First-principles data

Within anisotropic Eliashberg theory in r2SCAN, HfTa3Ir4Sn4 [P-43m] is found to have an anisotropic Migdal–Eliashberg critical temperature Tc calculated with r²SCAN of 0.5 K.
The (0001) surface plane of CIn2S2Ta2 [R-3m] was studied in r2SCAN+rVV10, where its surface energy γ equals 0.33 J m-2.
The (01-18) surface plane of B4CTi3 [R-3m] was studied in DFT-r2SCAN, where its vacuum work function equals 4.45 eV.
CrLiO4Pd [Imma] (gap: own, wavelength: 589, thickness: 200) was studied in r2SCAN+U with independent particles and r2SCAN+U's gap, where absorption reaches 1 per μm (remark: 0.47 eV above the gap), where its photon energy at α = 1 × 10⁴ cm⁻¹ equals 1.50 eV.